{"formula": "R-3m RbTmO2(10-14) on P2/c InNbO4(110)", "xc": "r2SCAN+rVV10", "work of separation [J/m²]": 1.27, "shortest distance across [Å]": 2.06, "interface dipole [eV]": -2.09}